Computed values

GGA-PBEsol gives ScInN2 (space group R-3m) (+1.5% biaxial strain in the (0001) plane, other dimensions held) a strain energy of 7.668 meV per atom and a mean in-plane normal stress in the tension-positive convention of 6.960 GPa.